Simulation summary

PET-OMat-S (machine-learned potential) predicts that Cu substituting for Ag in AgBiF5 (space group C2/c) (1 in 4) has a substitution energy E_sub of -1.03 eV.